Computed values

1. rutile SnO2, Mg_Sn, charge 0, spin 1, about C2v symmetry, nucleus: Sn with 6 O at 2.01 to 2.08 Å, 4.68 Å from the atom with the most spin, mean of 2 alike: hybrid DFT (HSE06) atomic spin population (Voronoi partitioning) 0.000 electrons
2. monoclinic HfO2 (space group P21/c), interstitial W, charge +1, spin 1/2, about C1 symmetry, nucleus: Hf with 7 O at 2.04 to 2.26 Å, 4.94 Å from the atom with the most spin: r2SCAN on HSE06 geometries atomic spin population (Voronoi partitioning) 0.007 electrons
3. low quartz (SiO2), Au_i, charge +2, spin 1/2, about C2 symmetry, nucleus: Si with 4 O at 1.59 to 1.66 Å, 3.33 Å from the atom with the most spin, mean of 2 alike: PBEsol on HSE06 geometries atomic spin population (Voronoi partitioning) 0.000 electrons
4. Si, (Fe_i–Al_Si) defect complex, charge 0, spin 3/2, about Cs symmetry, nucleus: Si with 3 Si at 2.34 to 2.35 Å, 1 Al at 2.47 Å and 1 Fe at 2.76 Å, 2.76 Å from the atom with the most spin, mean of 2 alike: DD-PBE0 on HSE06 geometries atomic spin population (Voronoi partitioning) 0.005 electrons
5. beta-Si3N4 (space group P63/m), (V_N–Ti_Si) defect complex, charge -2, spin 1/2, on the N site with 3 Si at a mean 1.74 Å, about Cs symmetry, nucleus: Si with 4 N at 1.67 to 1.75 Å, 3.02 Å from the atom with the most spin: DD-PBE0 on HSE06 geometries atomic spin population (Voronoi partitioning) 0.025 electrons
6. 4H-SiC, Cu_Si, 4H polytype, charge -1, spin 1, on the hexagonal site of Si, about C3v symmetry, nucleus: Si with 4 C at 1.84 to 1.90 Å, 3.14 Å from the atom with the most spin, mean of 3 alike: PBEsol on HSE06 geometries (remark: not fully relaxed) atomic spin population (Voronoi partitioning) 0.005 electrons
7. sinoite (Si2N2O), V_Si, charge +1, spin 1/2, about C1 symmetry, nucleus: Si with 1 O at 1.64 Å and 3 N at 1.70 to 1.72 Å, 1.64 Å from the atom with the most spin: hybrid DFT (HSE06) (remark: the state is in doubt) atomic spin population (Voronoi partitioning) -0.016 electrons, PAW-sphere s spin population of the atom -0.005 electrons, atomic p spin population ρ_p (PAW sphere) -0.013 electrons, atomic d spin population ρ_d (PAW sphere) 0.001 electrons
8. HfZrO4 (space group Pc), V_O, polar orthorhombic phase, Hf and Zr in alternate (001) planes, charge +1, spin 1/2, on the O site with 1 Hf and 2 Zr at a mean 2.11 Å, about C1 symmetry, nucleus: Hf with 7 O at 2.04 to 2.27 Å, 6.48 Å from the atom with the most spin: DD-PBE0 on HSE06 geometries atomic spin population (Voronoi partitioning) 0.004 electrons